First-principles data

Formula, Symmetry, Functional, Result
monoclinic potassium manganese hafnium telluride (K2MnHf2Te6), C2/m, r2SCAN+rVV10, b-axis hole effective mass 0.44 m_e; hole band mass in a direction inclined at 2° to [100] 0.67 m_e; hole effective mass m_h* at 2° from the (001) normal 9.8 m_e
rhombohedral magnesium gallium chromium sulfide (Mg2GaCr3S8), R-3m, r²SCAN, hole effective mass in the ab plane 7.2 m_e; hole effective mass along the c axis 8.8 m_e
hexagonal caesium lithium molybdate, P63, r²SCAN, hole effective mass in the ab plane 40 m_e; hole effective mass along the c axis 3.8 m_e
orthorhombic rubidium silver thorium telluride (RbAgThTe3), Cmcm, r2SCAN+rVV10, effective hole mass parallel to a 0.29 m_e; hole effective mass along the c axis 1.2 m_e; b-axis hole effective mass 4.3 m_e
BaAl2GeS6, P1, r²SCAN, effective hole mass 5° away from the [111] direction 1.2 m_e; effective hole mass 6° away from the [10−1] direction 3.0 m_e; effective hole mass 13° away from the [1−11] direction 3.8 m_e
CaPbHgO4, P2/m, r²SCAN, effective hole mass 21° away from the [101] direction 1.9 m_e; b-axis hole effective mass 4.7 m_e; effective hole mass 9° away from the [10−1] direction 6.8 m_e
orthorhombic Y(SeO3)Cl, Pnma, r²SCAN, effective hole mass parallel to a 2.8 m_e; hole effective mass along the c axis 4.4 m_e; b-axis hole effective mass 8.5 m_e
monoclinic C4H6CdO2S4, C2/c, r2SCAN+rVV10, hole effective mass m_h* at 2° from [001] 1.8 m_e; b-axis hole effective mass 5.2 m_e; valence-band hole effective mass at an angle of 2° to the reciprocal axis a* 15 m_e
tetragonal Zn4AsPI2, I-4, r2SCAN+rVV10, hole effective mass in the ab plane 0.53 m_e; hole effective mass along the c axis 0.76 m_e
orthorhombic CaNi2(VO)2(PO4)4, Pmc21, r2SCAN+U, effective hole mass parallel to a 2.3 m_e; hole effective mass along the c axis 16 m_e
monoclinic potassium mercury tin oxide (K2HgSnO4), C2, r²SCAN, hole band mass in a direction inclined at 5° to [100] 1.8 m_e; b-axis hole effective mass 2.5 m_e; hole effective mass m_h* at 5° from the (001) normal 6.1 m_e
tetragonal Ag2AlBS4, I-4, r²SCAN, hole effective mass in the ab plane 0.92 m_e; hole effective mass along the c axis 2.3 m_e
tetragonal ammonium tetrafluorogallate, I4/mcm, r2SCAN+rVV10, hole effective mass in the ab plane 6.8 m_e; hole effective mass along the c axis 6.1 m_e
monoclinic strontium gallium protactinium oxide (Sr2GaPaO6), P21/c, r²SCAN, hole effective mass m_h* at 16° from [001] 1.4 m_e; b-axis hole effective mass 1.5 m_e; valence-band hole effective mass at an angle of 16° to the reciprocal axis a* 2.3 m_e
trigonal strontium scandium neptunium oxide (SrScNpO6), P-31c, r²SCAN, hole effective mass in the ab plane 4.1 m_e; hole effective mass along the c axis 4.0 m_e
triclinic lutetium yttrium oxide (Lu11Y5O24), P1, r²SCAN, effective hole mass 8° away from the [011] direction 3.7 m_e; effective hole mass 11° away from the [01−1] direction 5.3 m_e; valence-band hole effective mass at an angle of 7° to the reciprocal axis a* 6.1 m_e
lindgrenite (Cu3Mo2O8(OH)2), -, r²SCAN, hole effective mass m_h* at 20° from [001] 4.1 m_e; valence-band hole effective mass at an angle of 20° to the reciprocal axis a* 11 m_e; b-axis hole effective mass 37 m_e
tetragonal calcium lanthanum silver fluoride (Ca2LaAgF8), I4/mmm, r²SCAN, hole effective mass in the ab plane 10 m_e
trigonal lanthanum chromium titanium oxide (LaCrTiO6), P-31c, r2SCAN+U, hole effective mass in the ab plane 3.4 m_e; hole effective mass along the c axis 5.9 m_e
monoclinic Cm2SCl4, C2/c, r²SCAN, hole effective mass along the c axis 2.0 m_e; b-axis hole effective mass 5.5 m_e; hole effective mass along a* 13 m_e
monoclinic manganese(III) arsenate, Cc, r2SCAN+U, hole effective mass m_h* at 11° from the (001) normal 1.3 m_e; b-axis hole effective mass 3.5 m_e; hole band mass in a direction inclined at 11° to [100] 6.4 m_e
monoclinic potassium cadmium neptunium sulfide (K2CdNpS4), P2/m, r2SCAN+rVV10, b-axis hole effective mass 0.91 m_e; effective hole mass parallel to a 1.5 m_e; hole effective mass m_h* normal to the (001) plane 38 m_e
rhombohedral Pb2SeBr2, R-3m, r2SCAN+rVV10, hole effective mass in the ab plane 0.53 m_e; hole effective mass along the c axis 1.0 m_e
rhombohedral lanthanum zinc tin oxide (La2ZnSnO6), R-3, r²SCAN, hole effective mass in the ab plane 1.5 m_e; hole effective mass along the c axis 1.1 m_e